DFT results

[LDA on r²SCAN+rVV10 geometries] a shorted capacitor of polar (Pca21) Hf0.5Zr0.5O2 (001) between Ti-ended TiN(111) electrodes, 8 cation planes thick, ordered alloy, rock-salt TiN strained to fit the film, single domain, polarization counted from cubic fluorite, with Si in place of all the outermost cations at its top interface, polarized toward the top interface (remark: the same calculation in HSE06 missed its lab check; an interface reacted): electron injection barrier at the electrode from which the polarization points away = 0.67 eV, E_C − E_F at the interface that the polarisation points towards = 0.30 eV, depth of the valence-band maximum below the electrode Fermi level (P away from the interface) = 3.29 eV, hole Schottky barrier height with polarization pointing toward the interface = 3.67 eV
[DD-RSH-CAM] ordered Mg0.125Zn0.875Se [#216], scandium on the magnesium site, chemically ordered alloy (remark: less sure for a partly filled d or f shell; this method missed its lab check): charge-state transition level (0/+1) referenced to the VBM = 3.03 eV, charge-state transition level (0/+1) under the CBM = 0.17 eV
[PBEsol] NSc [#225], fully relaxed (001)[110] shear deformation: true shear stress τ at γ = 1.4% = 2.39 GPa, true shear stress τ at γ = 3.5% = 5.93 GPa, true shear stress τ at γ = 7% = 11.6 GPa, true shear stress τ at γ = 10.5% = 16.8 GPa, true shear stress τ at γ = 14% = 21.4 GPa, true shear stress τ at γ = 17.5% = 25.1 GPa
[HSE06-D3(BJ)//r²SCAN+rVV10] (110) CuCl, reaction Cu* + Cl* + en(g) → Cu vacancy + CuCl(en)(g) (en = ethylenediamine) at a top Cu atom (originally bonded to 3 Cl), 1.60 nm² surface cell (remark: not checked against measurements; the whole slab distorted, so it may not be the real surface): overall reaction energy per removed atom = 0.99 eV